the RhAl(110)/O-terminated α-quartz SiO2(0001) coincidence interface with Cu substituted on Al sites (area per solute 1.25 nm², supercell with 10:6 surface cells, rotation angle 0°, in-plane strains in SiO2 of 0.9% and -1.1%) was studied in RPBE (remark: the same calculation in r2SCAN missed its lab check; an idealized interface, with no sites tried inside the SiO2; the partner has distorted; the conductor would break within itself first; the fracture surfaces are metastable; the bare oxygen-rich face may have a lower form), where its Rice-Wang change in the work of separation per solute atom (negative if embrittling) (solute on the RhAl fracture surface) equals -1.36 eV.

Within RPBE, Ir at the bcc Mo Σ17 (530)[001] symmetric tilt grain boundary (one solute per 0.87 nm² of boundary area) (remark: only its sign in r2SCAN was checked against measurements) is found to have a Rice-Wang change in the work of separation per solute atom (negative if embrittling) (solute at its most stable site on either fracture surface) of 0.12 eV.